First-principles data

Within r2SCAN molecular dynamics, one impact of a neutral 14.3 eV Xe atom on bare Pt(111) surface (incident at 45° from the normal, on a line that passes 1.63 Å from Pt at the top and 1.95 Å from Pt at the top, slab at 0 K) (remark: one trajectory, not a mean) is found to have a largest depth attained by Xe along the inward normal from the uppermost host atom (negative above it) of -1.50 angstrom, a distance of closest approach between the projectile and any Pt atom of 2.13 angstrom and a highest recoil energy among the slab's platinum atoms of 2.40 eV.